| formula | space group | system | functional | remark | result |
|---|---|---|---|---|---|
| KGa3 | F222 | Pb substituting for Ga (4-fold site), 1 in 18 | hybrid DFT (HSE06) | doubtful: it includes the strain energy of another functional's geometry | substitution energy E_sub 1.13 eV |
| (110)-oriented tetragonal Pt4Ru5 surface | I4/mmm | slab thickness = 11.5 Å | hybrid DFT (HSE06) | - | density of electronic states g(E) within roughly 0.2 eV on either side of the Fermi level 0.730 states/eV per atom |
| IrRh3 | Pmmm | - | DFT (LDA) | - | formation energy per atom -0.02 eV atom⁻¹ |
| (101)-oriented tetragonal ZnAcAsO surface | P4/nmm | slab thickness = 3.8 Å | hybrid DFT (HSE06) | - | calculated band-gap energy 2.13 eV |